Computed values

* hexagonal lanthana, N on the O site paired with N on the O site, charge +3, spin 1/2, on the O site with 4 La at a mean 2.39 Å and the O site with 4 La at a mean 2.39 Å, about Ci symmetry, nucleus: La with 6 O at 2.34 to 2.71 Å and 1 N at 2.98 Å, 2.98 Å from the atom with the most spin, mean of 2 alike: r²SCAN on HSE06 geometries integrated spin magnetization in the atom's Voronoi volume 0.001 electrons